Computed values

CsTiSSe [Pmm2, #25] was studied in PBEsol, where its density of states within about 0.2 eV of the Fermi energy equals 0.715 states/eV per atom, its mean Fermi velocity ⟨v_F⟩ equals 1.361 10⁵ m/s, its spin polarisation in the vicinity of the Fermi level equals 76.08 % and its maximum local spin moment equals 0.672 μ_B.

Within PBE, ordered In₀.₅Ga₀.₅O [R3m, #160] is found to have a density of states within about 0.2 eV of the Fermi energy of 0.116 states/eV per atom.

bcc Fe [Im3̄m, #229] was studied in PBEsol, where its density of states within about 0.2 eV of the Fermi energy equals 0.942 states/eV per atom, its mean Fermi velocity ⟨v_F⟩ equals 4.122 10⁵ m/s, its spin polarisation in the vicinity of the Fermi level equals 46.09 %, its G_Hill equals 104.6 GPa, its aggregate Young's modulus Y (VRH) equals 270.7 GPa and its elastic stiffness constant C11 equals 317.9 GPa. As measured, it has a shear modulus of 82 GPa (α bcc), a Young's modulus of 210 GPa (welded) and a C11 of 237 GPa (α, single crystal).

rocksalt VN [Fm3̄m, #225] was studied in MS2, where its density of states within about 0.2 eV of the Fermi energy equals 0.818 states/eV per atom and its mean Fermi velocity ⟨v_F⟩ equals 4.301 10⁵ m/s.

Within PBEsol, Ni₃Cu₃InBi [Pm, #6] (-0.5% isotropic strain within the (001) plane) is found to have a density of states within about 0.2 eV of the Fermi energy of 0.533 states/eV per atom, a strain energy of 0.477 meV atom⁻¹ and a ⟨σ_∥⟩ (tension positive) of -0.962 GPa.

PtNiSi2 [Pmc21] was studied in PBE, where its density of states within about 0.2 eV of the Fermi energy equals 0.231 states/eV per atom.

ordered Hf₀.₅Zr₀.₅W₀.₅Mo₁.₅ [R3m, #160] (biaxially strained by +3% in the (0001) plane, cell otherwise fixed) was studied in PBE, where its density of states within about 0.2 eV of the Fermi energy equals 0.526 states/eV per atom.

Within PBEsol, AgCuIn₂ [Pmmm, #47] is found to have a density of states within about 0.2 eV of the Fermi energy of 0.308 states/eV per atom and a mean Fermi velocity ⟨v_F⟩ of 10.35 10⁵ m/s.

TaNb₂P₃ [Immm, #71] was studied in r²SCAN, where its density of states within about 0.2 eV of the Fermi energy equals 0.619 states/eV per atom.

Within PBE, RuCu3 [Cmmm] (remark: doubtful) is found to have a density of states within about 0.2 eV of the Fermi energy of 0.392 states/eV per atom.

rocksalt ZrN was studied in r²SCAN, where its density of states within about 0.2 eV of the Fermi energy equals 0.326 states/eV per atom, its mean Fermi velocity ⟨v_F⟩ equals 10.40 10⁵ m/s, its G_Hill equals 157.3 GPa, its aggregate Young's modulus Y (VRH) equals 393.8 GPa, its elastic stiffness constant C11 equals 562.0 GPa and its elastic stiffness constant C12 equals 115.5 GPa. As measured, ZrN (Fm-3m) has a shear modulus of 153 GPa (rock salt, average shear modulus), a Young's modulus of 510 GPa (fcc), a C11 of 471 GPa (rock salt) and a C12 of 88 GPa (rock salt).

Within RPBE, AuAgIn [F4̄3m, #216] is found to have a density of states within about 0.2 eV of the Fermi energy of 0.427 states/eV per atom.